Q: What does r2SCAN+rVV10 and r2SCAN give for triclinic CAs₂O₅ (space group P1, triclinic) (remark: signs depend on the cell's orientation)?
A: The piezoelectric modulus d31 is -0.1 pC/N, the piezoelectric modulus d32 is 4.5 pC/N, the piezoelectric modulus d33 is -4.4 pC/N, the piezoelectric modulus d34 is 26.5 pC/N, the piezoelectric modulus d35 is -25.4 pC/N and the piezoelectric modulus d36 is -9.6 pC/N.

Q: What does r2SCAN give for rhombohedral Zn₃Al₂SeS₅ (space group R3, rhombohedral) (remark: signs depend on the cell's orientation)?
A: The piezoelectric modulus d11 is 0.2 pC/N, the piezoelectric modulus d14 is 0.9 pC/N, the piezoelectric modulus d15 is -4.9 pC/N, the piezoelectric modulus d22 is -0.1 pC/N, the piezoelectric modulus d31 is -1.2 pC/N and the piezoelectric modulus d33 is 1.8 pC/N.

Task: estimate the r2SCAN result for hexagonal potassium nonahydridorhenate (space group P6̄2m, hexagonal) (remark: signs depend on the cell's orientation).
Answer: piezoelectric modulus d11 8.4 pC/N

Task: estimate the r2SCAN result for cubic Li₂MgSi (space group P4̄3m, cubic) (remark: signs depend on the cell's orientation).
Answer: piezoelectric modulus d14 -2.6 pC/N

Task: estimate the r2SCAN result for K2ZnP4O12 (space group Cc) (remark: signs depend on the cell's orientation).
Answer: piezoelectric modulus d31 1.6 pC/N, piezoelectric modulus d32 -0.5 pC/N, piezoelectric modulus d33 -3.0 pC/N and piezoelectric modulus d35 5.5 pC/N

Q: What does r2SCAN give for stannite-type CZTS (remark: signs depend on the cell's orientation)?
A: The piezoelectric modulus d14 is 4.8 pC/N and the piezoelectric modulus d36 is 2.1 pC/N.

Task: estimate the r2SCAN+rVV10 and r2SCAN result for triclinic SrAg₂SnSeS₃ (space group P1, triclinic) (remark: signs depend on the cell's orientation).
Answer: piezoelectric modulus d11 -1.7 pC/N, piezoelectric modulus d12 -2.5 pC/N, piezoelectric modulus d13 1.7 pC/N, piezoelectric modulus d14 -3.3 pC/N, piezoelectric modulus d15 3.3 pC/N and piezoelectric modulus d16 6.5 pC/N

Task: estimate the r2SCAN result for orthorhombic Ca₃GeS₄ (space group Pmm2, orthorhombic) (remark: signs depend on the cell's orientation).
Answer: piezoelectric modulus d15 31.2 pC/N, piezoelectric modulus d24 15.5 pC/N, piezoelectric modulus d31 -2.8 pC/N, piezoelectric modulus d32 1.1 pC/N and piezoelectric modulus d33 4.4 pC/N

Q: What does r2SCAN+U and HSE06 give for tetragonal CrHfNbO₆ (space group P4₂nm, tetragonal) (remark: signs depend on the cell's orientation)?
A: The piezoelectric modulus d15 is -2.3 pC/N, the piezoelectric modulus d31 is -0.8 pC/N and the piezoelectric modulus d33 is 0.0 pC/N.

Task: estimate the r2SCAN+rVV10 and r2SCAN result for monoclinic FeTa₂S₆ (space group Cm, monoclinic) (remark: signs depend on the cell's orientation).
Answer: piezoelectric modulus d11 4.7 pC/N, piezoelectric modulus d12 -4.7 pC/N, piezoelectric modulus d13 0.6 pC/N, piezoelectric modulus d15 1.4 pC/N, piezoelectric modulus d24 0.8 pC/N and piezoelectric modulus d26 -9.7 pC/N

Q: What does r2SCAN give for triclinic GaPOSe₃ (space group P1, triclinic) (remark: signs depend on the cell's orientation)?
A: The piezoelectric modulus d11 is 3.3 pC/N, the piezoelectric modulus d12 is 4.0 pC/N, the piezoelectric modulus d13 is -2.6 pC/N, the piezoelectric modulus d14 is 1.1 pC/N, the piezoelectric modulus d15 is -0.9 pC/N and the piezoelectric modulus d16 is -2.2 pC/N.

Task: estimate the r2SCAN+rVV10 and r2SCAN result for SnGeSe2 (space group Pmc21) (remark: signs depend on the cell's orientation).
Answer: piezoelectric modulus d15 -3.6 pC/N, piezoelectric modulus d24 -6.1 pC/N, piezoelectric modulus d31 -1.0 pC/N, piezoelectric modulus d32 -3.8 pC/N and piezoelectric modulus d33 -14.3 pC/N

Q: What does r2SCAN give for monoclinic CuGaSeS (space group Cc, monoclinic) (remark: signs depend on the cell's orientation)?
A: The piezoelectric modulus d11 is -1.0 pC/N, the piezoelectric modulus d12 is 0.0 pC/N, the piezoelectric modulus d13 is 0.1 pC/N, the piezoelectric modulus d15 is -0.6 pC/N, the piezoelectric modulus d24 is 0.6 pC/N and the piezoelectric modulus d26 is 1.0 pC/N.

Task: estimate the r2SCAN result for chalcopyrite BeSnN₂ (remark: signs depend on the cell's orientation).
Answer: piezoelectric modulus d14 0.4 pC/N and piezoelectric modulus d36 3.0 pC/N

Q: What does r2SCAN+rVV10 and r2SCAN give for monoclinic Mg₃Te₂Se (space group Cc, monoclinic) (remark: signs depend on the cell's orientation)?
A: The piezoelectric modulus d11 is 3.5 pC/N, the piezoelectric modulus d12 is -3.5 pC/N, the piezoelectric modulus d13 is -0.1 pC/N, the piezoelectric modulus d15 is 4.8 pC/N, the piezoelectric modulus d24 is 5.3 pC/N and the piezoelectric modulus d26 is -6.9 pC/N.

Task: estimate the r2SCAN+rVV10 and r2SCAN result for triclinic ZnAl₂TeSe₃ (space group P1, triclinic) (remark: signs depend on the cell's orientation).
Answer: piezoelectric modulus d31 -0.1 pC/N, piezoelectric modulus d32 0.0 pC/N, piezoelectric modulus d33 -0.1 pC/N, piezoelectric modulus d34 -0.4 pC/N, piezoelectric modulus d35 -0.8 pC/N and piezoelectric modulus d36 3.0 pC/N

Task: estimate the r2SCAN result for monoclinic AgBS₂ (space group P2₁, monoclinic) (remark: signs depend on the cell's orientation).
Answer: piezoelectric modulus d14 -5.3 pC/N, piezoelectric modulus d16 -17.1 pC/N, piezoelectric modulus d21 -13.0 pC/N, piezoelectric modulus d22 8.3 pC/N, piezoelectric modulus d23 -0.9 pC/N and piezoelectric modulus d25 -2.9 pC/N

Q: What does r2SCAN give for magnesiotaaffeite-2N'2S (Mg₃BeAl₈O₁₆) (remark: signs depend on the cell's orientation)?
A: The piezoelectric modulus d15 is -0.2 pC/N, the piezoelectric modulus d31 is 0.1 pC/N and the piezoelectric modulus d33 is -0.1 pC/N.

Q: What does r2SCAN+U and HSE06 give for rhombohedral CaNi₃(CO₃)₄ (space group R32, rhombohedral) (remark: signs depend on the cell's orientation)?
A: The piezoelectric modulus d11 is 5.2 pC/N and the piezoelectric modulus d14 is -10.3 pC/N.

Q: What does r2SCAN+rVV10 and r2SCAN give for NbOBr3 (space group P-421m) (remark: signs depend on the cell's orientation)?
A: The piezoelectric modulus d14 is -0.1 pC/N and the piezoelectric modulus d36 is 1.8 pC/N.

Q: What does r2SCAN give for quartz-type boron arsenate (remark: signs depend on the cell's orientation)?
A: The piezoelectric modulus d11 is 1.9 pC/N and the piezoelectric modulus d14 is 1.3 pC/N.

Q: What does r2SCAN give for cubic NbRhGe (space group F4̄3m, cubic) (remark: signs depend on the cell's orientation)?
A: The piezoelectric modulus d14 is -1.3 pC/N.

Q: What does r2SCAN+U and HSE06 give for tetragonal Rb₂V₃O₈ (space group P4bm, tetragonal) (remark: signs depend on the cell's orientation)?
A: The piezoelectric modulus d15 is 25.5 pC/N, the piezoelectric modulus d31 is -0.6 pC/N and the piezoelectric modulus d33 is 9.3 pC/N.

Task: estimate the r2SCAN+rVV10 and r2SCAN result for orthorhombic ordered CdTe₀.₇₅S₀.₂₅ (space group Pmn2₁, orthorhombic) (remark: signs depend on the cell's orientation).
Answer: piezoelectric modulus d15 8.7 pC/N, piezoelectric modulus d24 9.1 pC/N, piezoelectric modulus d31 2.4 pC/N, piezoelectric modulus d32 2.9 pC/N and piezoelectric modulus d33 -4.6 pC/N

Q: What does r2SCAN give for orthorhombic CaAl₄S₇ (space group Pmn2₁, orthorhombic) (remark: signs depend on the cell's orientation)?
A: The piezoelectric modulus d15 is 23.2 pC/N, the piezoelectric modulus d24 is 9.5 pC/N, the piezoelectric modulus d31 is 3.4 pC/N, the piezoelectric modulus d32 is 2.8 pC/N and the piezoelectric modulus d33 is 1.1 pC/N.

Q: What does r2SCAN give for trigonal Mg₂ZnSb₂ (space group P3m1, trigonal) (remark: signs depend on the cell's orientation)?
A: The piezoelectric modulus d15 is -70.8 pC/N, the piezoelectric modulus d22 is 6.7 pC/N, the piezoelectric modulus d31 is 5.9 pC/N and the piezoelectric modulus d33 is -20.5 pC/N.

Q: What does r2SCAN+U and HSE06 give for monoclinic NH₄NaMnP₂O₇·3H₂O (space group Cc, monoclinic) (remark: signs depend on the cell's orientation)?
A: The piezoelectric modulus d11 is -1.5 pC/N, the piezoelectric modulus d12 is 1.3 pC/N, the piezoelectric modulus d13 is 0.5 pC/N, the piezoelectric modulus d15 is 0.9 pC/N, the piezoelectric modulus d24 is -1.8 pC/N and the piezoelectric modulus d26 is -3.0 pC/N.

Q: What does r2SCAN give for LT-Li₆PS₅I (remark: signs depend on the cell's orientation)?
A: The piezoelectric modulus d11 is 8.4 pC/N, the piezoelectric modulus d12 is -6.7 pC/N, the piezoelectric modulus d13 is -2.5 pC/N, the piezoelectric modulus d15 is 7.9 pC/N, the piezoelectric modulus d24 is 10.5 pC/N and the piezoelectric modulus d26 is -16.0 pC/N.

Task: estimate the r2SCAN result for triclinic SrAg₂SiSeS₃ (space group P1, triclinic) (remark: signs depend on the cell's orientation).
Answer: piezoelectric modulus d11 2.8 pC/N, piezoelectric modulus d12 -0.5 pC/N, piezoelectric modulus d13 -4.4 pC/N, piezoelectric modulus d14 -2.0 pC/N, piezoelectric modulus d15 2.3 pC/N and piezoelectric modulus d16 0.1 pC/N

Task: estimate the r2SCAN result for orthorhombic Li₂B₃O₄F₃ (space group P2₁2₁2₁, orthorhombic) (remark: signs depend on the cell's orientation).
Answer: piezoelectric modulus d14 1.4 pC/N, piezoelectric modulus d25 -8.0 pC/N and piezoelectric modulus d36 -8.6 pC/N

Task: estimate the r2SCAN result for monoclinic LiBaB₃S₆ (space group Cc, monoclinic) (remark: signs depend on the cell's orientation).
Answer: piezoelectric modulus d11 2.7 pC/N, piezoelectric modulus d12 -2.9 pC/N, piezoelectric modulus d13 -1.2 pC/N, piezoelectric modulus d15 -3.2 pC/N, piezoelectric modulus d24 4.2 pC/N and piezoelectric modulus d26 -4.5 pC/N

Q: What does r2SCAN give for orthorhombic CsNdNb₂O₇ (space group Pmc2₁, orthorhombic) (remark: signs depend on the cell's orientation)?
A: The piezoelectric modulus d15 is 0.7 pC/N, the piezoelectric modulus d24 is 21.3 pC/N, the piezoelectric modulus d31 is -2.5 pC/N, the piezoelectric modulus d32 is -2.4 pC/N and the piezoelectric modulus d33 is 9.0 pC/N.